Simulation summary

When Li on Al's site next to Y on Al's site in wurtzite AlN (P63mc) (charge -1, spin 1/2, about Cs symmetry, nucleus: Al with 4 N at 1.84 to 1.91 Å, 1.84 Å from the atom with the most spin, mean of 2 alike) is calculated with HSE06 (remark: the isotropic part lacks core polarization), the principal ²⁷Al hyperfine value (smallest in size) is -23.9 MHz, the principal ²⁷Al hyperfine value (middle in size) is -26.3 MHz and the principal ²⁷Al hyperfine value (largest in size) is -26.7 MHz.
We ran HSE06 on N<sub>O</sub>–V<sub>Al</sub> in θ-Al<sub>2</sub>O<sub>3</sub> (C2/m, monoclinic) (charge 0, spin 1, on the Al site with 4 O at a mean 1.77 Å and the O site with 3 Al at a mean 1.83 Å, about Cs symmetry, nucleus: Al with 6 O at 1.89 to 1.98 Å, part of the defect, 3.75 Å from the atom with the most spin) (remark: the isotropic part lacks core polarization) and found that its principal ²⁷Al hyperfine value (smallest in size) is -0.41 MHz, its principal ²⁷Al hyperfine value (middle in size) is -0.45 MHz and its principal ²⁷Al hyperfine value (largest in size) is 0.65 MHz.